Calculated properties

Task: estimate the r2SCAN+U result for ZnNi2O4 (I4_1/a).
Answer: Zn c-axis RMS displacement at 298 K 0.072 angstrom, root mean square atomic displacement (Zn, ⊥ c, 298 K) 0.072 angstrom, Ni c-axis RMS displacement at 298 K 0.057 angstrom, root mean square atomic displacement (Ni, ⊥ c, 298 K) 0.058 angstrom, O c-axis RMS displacement at 298 K 0.070 angstrom and root mean square atomic displacement (O, ⊥ c, 298 K) 0.071 angstrom

Task: estimate the r²SCAN result for SrLaGaO4 (I4mm).
Answer: O c-axis RMS displacement at 298 K 0.088 angstrom and root mean square atomic displacement (O, ⊥ c, 298 K) 0.095 angstrom

Task: estimate the r2SCAN+U result for MgZnCoF6 (P-31c).
Answer: Mg c-axis RMS displacement at 298 K 0.078 angstrom, root mean square atomic displacement (Mg, ⊥ c, 298 K) 0.080 angstrom, Zn c-axis RMS displacement at 298 K 0.097 angstrom, root mean square atomic displacement (Zn, ⊥ c, 298 K) 0.077 angstrom, Co c-axis RMS displacement at 298 K 0.096 angstrom and root mean square atomic displacement (Co, ⊥ c, 298 K) 0.074 angstrom

Task: estimate the r²SCAN result for Ba4La2RuSbO12 (C2/m).
Answer: RMS atomic displacement (Ba, a axis, 298 K) 0.095 angstrom, u_rms(Ba) along b at 298 K 0.104 angstrom, Ba c-axis RMS displacement at 298 K 0.096 angstrom, RMS atomic displacement (La, a axis, 298 K) 0.070 angstrom, u_rms(La) along b at 298 K 0.070 angstrom and La c-axis RMS displacement at 298 K 0.069 angstrom

Task: estimate the r²SCAN result for SrMgZnF6 (P-31c).
Answer: F c-axis RMS displacement at 298 K 0.130 angstrom and root mean square atomic displacement (F, ⊥ c, 298 K) 0.120 angstrom

Q: What does r²SCAN give for AgB2O4 (I-42d)?
A: The Ag c-axis RMS displacement at 298 K is 0.075 angstrom, the root mean square atomic displacement (Ag, ⊥ c, 298 K) is 0.071 angstrom, the B c-axis RMS displacement at 298 K is 0.063 angstrom, the root mean square atomic displacement (B, ⊥ c, 298 K) is 0.061 angstrom, the O c-axis RMS displacement at 298 K is 0.071 angstrom and the root mean square atomic displacement (O, ⊥ c, 298 K) is 0.066 angstrom.

Task: estimate the r²SCAN result for La3InCrS7 (P1).
Answer: RMS atomic displacement (La, a axis, 298 K) 0.115 angstrom, u_rms(La) along b at 298 K 0.094 angstrom, La c-axis RMS displacement at 298 K 0.093 angstrom, RMS atomic displacement (In, a axis, 298 K) 0.088 angstrom, u_rms(In) along b at 298 K 0.114 angstrom and In c-axis RMS displacement at 298 K 0.113 angstrom

Q: What does r²SCAN give for CuGaSiSe4 (I-4)?
A: The Cu c-axis RMS displacement at 298 K is 0.125 angstrom, the root mean square atomic displacement (Cu, ⊥ c, 298 K) is 0.127 angstrom, the Ga c-axis RMS displacement at 298 K is 0.101 angstrom, the root mean square atomic displacement (Ga, ⊥ c, 298 K) is 0.098 angstrom, the Si c-axis RMS displacement at 298 K is 0.088 angstrom and the root mean square atomic displacement (Si, ⊥ c, 298 K) is 0.097 angstrom.

Task: estimate the r²SCAN result for ordered Ba1.5Sr0.5Sn (Ibam).
Answer: RMS atomic displacement (Sn, a axis, 298 K) 0.139 angstrom, u_rms(Sn) along b at 298 K 0.118 angstrom and Sn c-axis RMS displacement at 298 K 0.138 angstrom

Task: estimate the r2SCAN+rVV10 result for Sc2Te5O13 (P-1).
Answer: RMS atomic displacement (O, a axis, 298 K) 0.105 angstrom, u_rms(O) along b at 298 K 0.102 angstrom and O c-axis RMS displacement at 298 K 0.101 angstrom

Task: estimate the r²SCAN result for MgIn2N2 (R-3m).
Answer: Mg c-axis RMS displacement at 298 K 0.079 angstrom, root mean square atomic displacement (Mg, ⊥ c, 298 K) 0.092 angstrom, In c-axis RMS displacement at 298 K 0.068 angstrom, root mean square atomic displacement (In, ⊥ c, 298 K) 0.071 angstrom, N c-axis RMS displacement at 298 K 0.078 angstrom and root mean square atomic displacement (N, ⊥ c, 298 K) 0.074 angstrom

Task: estimate the r2SCAN+U result for NaMo2(PO4)3 (C2).
Answer: RMS atomic displacement (P, a axis, 298 K) 0.067 angstrom, u_rms(P) along b at 298 K 0.067 angstrom, P c-axis RMS displacement at 298 K 0.071 angstrom, RMS atomic displacement (O, a axis, 298 K) 0.110 angstrom, u_rms(O) along b at 298 K 0.110 angstrom and O c-axis RMS displacement at 298 K 0.106 angstrom

Q: What does r²SCAN give for ordered Rb0.5K0.5NO3 (C2/c)?
A: The RMS atomic displacement (N, a axis, 298 K) is 0.173 angstrom, the u_rms(N) along b at 298 K is 0.182 angstrom, the N c-axis RMS displacement at 298 K is 0.176 angstrom, the RMS atomic displacement (O, a axis, 298 K) is 0.228 angstrom, the u_rms(O) along b at 298 K is 0.204 angstrom and the O c-axis RMS displacement at 298 K is 0.233 angstrom.

Q: What does r²SCAN give for BaCdO2 (Pnma)?
A: The RMS atomic displacement (O, a axis, 298 K) is 0.096 angstrom, the u_rms(O) along b at 298 K is 0.098 angstrom and the O c-axis RMS displacement at 298 K is 0.095 angstrom.

Q: What does r²SCAN give for Gd2SiO5 (C2/c)?
A: The RMS atomic displacement (O, a axis, 298 K) is 0.094 angstrom, the u_rms(O) along b at 298 K is 0.094 angstrom and the O c-axis RMS displacement at 298 K is 0.095 angstrom.

Task: estimate the r²SCAN result for CaY4S7 (Cm).
Answer: RMS atomic displacement (Ca, a axis, 298 K) 0.088 angstrom, u_rms(Ca) along b at 298 K 0.087 angstrom, Ca c-axis RMS displacement at 298 K 0.093 angstrom, RMS atomic displacement (Y, a axis, 298 K) 0.095 angstrom, u_rms(Y) along b at 298 K 0.079 angstrom and Y c-axis RMS displacement at 298 K 0.105 angstrom